{"formula": "La2AgN2O", "sg": "No. 12", "xc": "DFT-PBEsol", "calculated band gap [eV]": 0.20}
{"formula": "Ruddlesden–Popper Sr3Ti2O7", "xc": "hybrid DFT (HSE06)", "calculated band gap [eV]": 3.43, "expt.": "band gap = 3.2 eV (layered perovskite)"}
{"formula": "Li2MnSnSe4 (lithium manganese tin selenide)", "sg": "No. 82", "xc": "DFT-PBEsol", "hole mass (harmonic mean over directions) [m_e]": 1.467, "largest spin moment on one atom [μB]": 4.121}
{"formula": "cupric sulfate", "sg": "No. 15", "xc": "LC-ωPBE", "net magnetic moment [μB per atom]": 0.17}
{"formula": "half-Heusler TiPdGe", "xc": "OFR2", "hole mass (harmonic mean over directions) [m_e]": 0.803}
{"formula": "intermetallic W6CoPtNi4", "sg": "No. 38", "case": "on the lattice of Fe6CoPtNi4", "xc": "DFT (r2SCAN)", "density of states within about 0.4 eV of the Fermi level [states/eV per atom]": 0.700}
{"formula": "RbLaS2 (rubidium lanthanum sulfide)", "sg": "No. 194", "case": "on the lattice of RbYbS2", "xc": "hybrid DFT (HSE06)", "calculated smallest direct gap [eV]": 3.153}
{"formula": "C14H8N2", "sg": "P21", "case": "at 3 GPa", "xc": "PET-MAD-S 1.6+D3(BJ) (machine-learned potential)", "lowest optical phonon at the zone centre (negative if imaginary) [cm⁻¹]": 27.43}
{"formula": "In5As3S3", "sg": "No. 25", "xc": "B1WC", "onset of strong absorption (10 per μm) [eV]": 2.622, "reflectance at 589 nm [%]": 26.18, "refractive index at 589 nm": 3.065, "extinction coefficient at 589 nm": 0.290, "refractive index at 193 nm": 1.797, "extinction coefficient at 193 nm": 2.097}
{"formula": "Zr5Ni2Au", "sg": "P-4m2", "xc": "SevenNet-0 (machine-learned potential)", "remark": "without LO-TO splitting", "highest zone-center phonon frequency [cm⁻¹]": 233}
{"formula": "HgMgTe2", "sg": "P3m1", "xc": "DFT (LDA)", "mean electron effective mass [electron masses]": 0.04}
{"formula": "SrLa2TiO6", "sg": "R-3", "case": "on the lattice of SrLa2SnO6", "xc": "SevenNet-l3i5 (machine-learned potential)", "elastic constant C44 [GPa]": 36.13, "Poisson's ratio (Hill average)": 0.237, "longitudinal speed of sound in a polycrystal [km/s]": 5.025, "transverse speed of sound in a polycrystal [km/s]": 2.951, "elastic Debye temperature [K]": 384.6}